Calculated properties

Pt2Te(10-10) surface (#194), slab thickness = 13.5 Å by hybrid DFT (HSE06) (remark: doubtful) => electronic density of states near the Fermi level (within about 0.2 eV) 0.441 states/eV per atom
Ti2Al(10-10) surface (#189), slab thickness = 4.3 Å by r2SCAN+D3(BJ)-ATM => work function φ 3.44 eV
GeSi13C2 (Cm), neutral Si vacancy (site 4 of 10), 32-atom cell by DFT (r2SCAN) (remark: doubtful: a label or description may not fit the structure that was computed) => mean radial displacement of the defect's first coordination shell (positive outward) -0.527 Å, displacement d_max of the most displaced host atom 1.944 Å
Li2PdI6 (#162), 2D form, number of layers: 1 by PBEsol+DMFT => largest screened d-shell local moment in the paramagnetic phase 0.000 Bohr magnetons, largest instantaneous d-shell magnetic moment 0.873 Bohr magnetons
VMo2 (#139), neutral H_i center, calculated in a cell of 27 atoms by DFT-LDA => electronic density of states near the Fermi level (within about 0.4 eV) 0.553 states/eV per atom
KBH4(100) surface (#137), slab thickness = 4.6 Å by hybrid DFT (HSE06) => calculated minimum direct band gap 6.600 eV
ThRuSi3 (#107) by DFT (r2SCAN) => a 4.227 Å, c lattice constant 9.907 Å, density 7.831 g/cm3, ⟨dNN⟩ 2.503 Å, shortest interatomic distance 2.350 Å
CsRbAgP (#40) by WC+SOC => calculated E_gap 1.06 eV
ordered In0.5Ga0.5MnO3 (#146) by DFT (r2SCAN) => calculated largest energy gap near the Fermi level 0.791 eV, calculated energy gap between occupied and unoccupied states 0.512 eV
ordered Hf0.5Zr0.5NbSn (#107), neutral Va_Hf center, calculated in a cell of 30 atoms by hybrid DFT (HSE06) => electronic density of states near the Fermi level (within about 0.4 eV) 0.549 states/eV per atom
CoNi2B (#1) by HISS => electronic density of states near the Fermi level (within about 0.4 eV) 0.202 states/eV per atom, degree of spin polarisation around EF 4.77 %, maximum spin magnetic moment on a single atom 2.235 Bohr magnetons
ordered In0.25Al0.75P0.625As0.375 (#156), neutral Va_In center (next to 4 P), calculated in a cell of 64 atoms by optB86b-vdW (remark: doubtful: the moment doesn't fit the electron count, so bands are partly filled on this k-mesh) => total spin magnetic moment of the cell 0.778 Bohr magnetons, maximum spin magnetic moment on a single atom 0.232 Bohr magnetons
PtV2Te6 (#12), 2D form, number of layers: 1 by HISS => electronic density of states near the Fermi level (within about 0.2 eV) 0.246 states/eV per atom, degree of spin polarisation around EF 13.83 %, maximum spin magnetic moment on a single atom 2.008 Bohr magnetons
VGeSb (P4/nmm) by hybrid DFT (HSE06) => calculated E_gap 0.00 eV
WTi3O8 (Pmm2), neutral O vacancy (site 4 of 6), 24-atom cell by DFT (PBEsol) (remark: doubtful: the average over energy may be far from the value at the Fermi level itself, and can even change the other way) => electronic density of states near the Fermi level (within about 0.4 eV) 0.322 states/eV per atom
Sr2AgCu3As4 (#115), neutral Va_As center (site 2 of 3), 30-atom cell, chemical potentials of the pure elements by DFT (r2SCAN) => ΔEf 0.57 eV